Computed values

ZrCuSiAs-type MnLaAsO / DFT (r2SCAN) / mean Bader charge (La) 2.02 e / mean Bader charge (Mn) 0.76 e / mean Bader charge (As) -1.43 e / mean Bader charge (O) -1.35 e
Ac2LaK3Te6 in #12 / r2SCAN+rVV10 / mean Bader charge (K) 0.80 e / mean Bader charge (La) 1.78 e / mean Bader charge (Ac) 1.92 e / mean Bader charge (Te) -1.34 e
Pt3RuY2Si4 in #115 / DFT (r2SCAN) / mean Bader charge (Y) 1.81 e / mean Bader charge (Ru) -0.84 e / mean Bader charge (Pt) -2.11 e / mean Bader charge (Si) 0.89 e
Y2Ni4GeAs3 in P-4m2 / DFT (r2SCAN) / mean Bader charge (Y) 1.75 e / mean Bader charge (Ni) -0.28 e / mean Bader charge (Ge) -0.17 e / mean Bader charge (As) -0.74 e